r²SCAN gives EuSnTeO6 (space group No. 149) an oxygen 2p density of states at the Fermi energy per eV per oxygen atom of 0.020.
r²SCAN gives LaRu2SiC (space group No. 63) a lanthanum 5d density of states at the Fermi energy per eV per lanthanum atom of 0.44, a lanthanum 4f density of states at the Fermi energy per eV per lanthanum atom of 0.054, a ruthenium 4d density of states at the Fermi energy per eV per ruthenium atom of 0.77, a silicon 3p density of states at the Fermi energy per eV per silicon atom of 0.22 and a carbon 2p density of states at the Fermi energy per eV per carbon atom of 0.15.
r²SCAN gives Au3Sb (space group No. 62) a gold 5d density of states at the Fermi energy per eV per gold atom of 0.090, an antimony 5s density of states at the Fermi energy per eV per antimony atom of 0.042 and an antimony 5p density of states at the Fermi energy per eV per antimony atom of 0.52.
r²SCAN predicts that SrPt3Ge (space group No. 63) has a strontium 4d density of states at the Fermi energy per eV per strontium atom of 0.083, a platinum 5d density of states at the Fermi energy per eV per platinum atom of 0.17, a germanium 4s density of states at the Fermi energy per eV per germanium atom of 0.026 and a germanium 4p density of states at the Fermi energy per eV per germanium atom of 0.25.
r²SCAN predicts that YV2B6 (space group No. 191) has an yttrium 4d density of states at the Fermi energy per eV per yttrium atom of 0.16, a vanadium 3d density of states at the Fermi energy per eV per vanadium atom of 0.92 and a boron 2p density of states at the Fermi energy per eV per boron atom of 0.073.
r²SCAN gives Y2Ir3PdSi4 (space group No. 115) an yttrium 4d density of states at the Fermi energy per eV per yttrium atom of 0.56, an iridium 5d density of states at the Fermi energy per eV per iridium atom of 0.40, a palladium 4d density of states at the Fermi energy per eV per palladium atom of 0.30 and a silicon 3p density of states at the Fermi energy per eV per silicon atom of 0.28.
r²SCAN predicts that ScZn2Ge2 (space group No. 63) has a scandium 3d density of states at the Fermi energy per eV per scandium atom of 0.44, a zinc 3d density of states at the Fermi energy per eV per zinc atom of 0.005, a germanium 4s density of states at the Fermi energy per eV per germanium atom of 0.029 and a germanium 4p density of states at the Fermi energy per eV per germanium atom of 0.23.
r²SCAN predicts that CoFeS4 (space group No. 14) has a cobalt 3d density of states at the Fermi energy per eV per cobalt atom of 0.56, an iron 3d density of states at the Fermi energy per eV per iron atom of 0.35 and a sulfur 3p density of states at the Fermi energy per eV per sulfur atom of 0.13.